HfO$_2$(-111) (monoclinic, hydroxylated, terminal OH 2.3/nm², bridging OH 2.3/nm²), gain peak (mostly the symmetric C-H stretch of CH3 bonded to O; the higher in wavenumber of 2 such) in the infrared difference spectrum (after less before, reacting groups only, field normal to the surface, 20 cm-1 line width) of the step O-H* + Hf(OMe)4 → O-Hf(OMe)3* + MeOH, slab model with a cell area of 1.3 nm²
functional: r2SCAN+rVV10
remark: such values missed their lab check in r2SCAN+rVV10; the product may have lower forms
harmonic wavenumber: 2993 cm-1

3C-silicon carbide (F-43m, #216), B–Al defect pair (B$_\text{Si}$–Al$_\text{Si}$), 3C polytype, charge 0, Cs symmetry, local vibrational mode: the only one, mostly of atoms other than the defect's B, in a phonon gap
functional: RPBE at r2SCAN's lattice
remark: its lab check passed, but had no case like this
harmonic wavenumber: 701 cm-1

diamond cubic Si (Fd-3m), Pt on Si's site next to interstitial F, charge 0, C1 but nearly Cs symmetry, local vibrational mode: the only one, mainly a stretch of Si-F
functional: PBEsol at r2SCAN's lattice
harmonic wavenumber (64-site cell, one k-point): 557 cm-1

wurtzite zinc oxide (P6$_3$mc, #186), H–vacancy defect pair (H$_\text{i}$–Vac$_\text{Zn}$), charge -1, Cs symmetry, local vibrational mode: the 3rd highest of 5 found about its light atoms, a bend or wag of H across its bond to O
functional: PBEsol at r2SCAN's lattice
remark: further local modes may be missing
harmonic wavenumber: 858 cm-1

wurtzite gallium nitride, F–B defect pair (F$_\text{N}$–B$_\text{Ga}$), charge 0, C3v symmetry, local vibrational mode: the 3rd highest of 5
functional: HSE06 at r2SCAN's lattice
remark: may lie within the host's longitudinal optical band
harmonic wavenumber: 787 cm-1

β-Si3N4(0001) with 6.0 NH2 and 6.0 NH per nm², band of the N-H stretch of NH bonded to Mo and N (mixed with the antisymmetric N-H stretch of hydrogen-bonded NH2 bonded to N; one mode per cell) at the reacting site after the step N-MoF5* + N2H4 → N-MoF4(NHNH2)* + HF (earlier: MoF6 binds at N-H and loses F as HF; one surface proton had also moved), 1.5 nm² cell
functional: rev-vdW-DF2
remark: such values missed their lab check in r2SCAN+rVV10; the product may have lower forms
harmonic wavenumber: 3396 cm-1

amorphous SiO$_2$ with 4.1 OH/nm², band of the antisymmetric C-H stretch of CH3 bonded to C (4 modes per cell) at the reacting site after the step O-H* + O-Hf(NEtMe)3* → (O)2Hf(NEtMe)2* + HNEtMe (earlier: Hf(NEtMe)4 binds at O-H and loses NEtMe as HNEtMe), slab model with a cell area of 1.5 nm²
functional: r2SCAN+rVV10
remark: such values missed their lab check in r2SCAN+rVV10; one small patch, and a learned potential made the glass; the product may have lower forms
harmonic wavenumber (intensity-weighted mean): 3099 cm-1
anharmonic wavenumber (Morse estimate): 2971 cm-1
harmonic wavenumber with D in place of H: 2295 cm-1

Ge(100)-(2×1) with the dangling bond of each dimer atom saturated by H, band of the antisymmetric Hf-N stretch of N bonded to two C and Hf (mixed with the rock of CH3 bonded to N; 2 modes per cell) at the reacting site after the step Ge-H* + Hf(NMe2)4 → Ge-Hf(NMe2)3* + HNMe2, slab model with a cell area of 1.3 nm²
functional: rev-vdW-DF2
remark: the product may have lower forms
harmonic wavenumber (intensity-weighted mean): 532 cm-1

hydroxyl-terminated α-Al$_2$O$_3$(0001) (15.3 μ-OH/nm²), band of the O-H stretch of hydrogen-bonded OH bonded to two Al (the lower in wavenumber of 2 such; one mode per cell) at the reacting site after the step O-H* + O-MoF5* → (O)2MoF4* + HF (earlier: MoF6 binds at O-H and loses F as HF), slab model with a cell area of 1.4 nm²
functional: r2SCAN+rVV10
remark: such values missed their lab check in r2SCAN+rVV10; the product may have lower forms
harmonic wavenumber: 3587 cm-1
harmonic wavenumber with D in place of H: 2612 cm-1